We ran ωB97X-D3(BJ) on gaseous Ca(OH)2 (name: dihydroxocalcium) and found that its vibrational zero-point energy is 0.682 eV, its harmonic wavenumber of the lowest-frequency vibration is 31 cm⁻¹ and its largest harmonic wavenumber is 4002 cm⁻¹.

We ran HSE06 on r2SCAN+rVV10 geometries on cerium-doped Hf0.5Zr0.5O2 in the polar Pca2_1 phase, Ce on 6.25% of cation sites ((001) film at -2% biaxial strain, one quasi-random Hf15Zr15Ce2O64 cell, uniform polarization reversal through the tetragonal structure) (remark: not checked against measurements) and found that its polarization reversal barrier is 47.6 meV per formula unit.